First-principles data

1. one Ru atom on free-standing pristine monolayer h-BN, at 2% biaxial tension: RPBE on r²SCAN+rVV10 geometries (remark: not checked against measurements) barrier to pass through the sheet from where it lands 5.09 eV
2. single In atom on freestanding monolayer 1H-MoSe2 with a V_Mo defect: r²SCAN+rVV10 (remark: not checked against measurements; the atom falls into the opening, which then holds it; a hop in from further out wasn't calculated; leaving the opening costs more) barrier to pass through the sheet from where it lands 0.00 eV
3. single Au atom on freestanding graphene with a divacancy whose 4 edge carbons each bind a single H: HSE06+rVV10 on r²SCAN+rVV10 geometries (remark: not checked against measurements) barrier to pass through the sheet from where it lands 2.22 eV
4. single Sc atom on suspended single-layer 1T-ZrS2 with one V_S in the top face: HSE06+rVV10 on r²SCAN+rVV10 geometries (remark: not checked against measurements; may not be converged; a trap on the path costs more to leave) barrier to pass through the sheet from where it lands (from above) 1.34 eV, barrier to pass through the sheet from where it lands (from below) 1.29 eV